Calculations on MnNbI6 (space group P312) with r2SCAN+U+rVV10 yield a density of 5.17 g/cm³ and an energy above competing phases of 26 meV/atom. Calculations on Ga$_{2}$Rh$_{3}$La (space group P6/mmm, #191) with DFT-PBEsol yield a density of 9.48 g/cm³ and a states at Fermi level of 0.57 per eV per atom.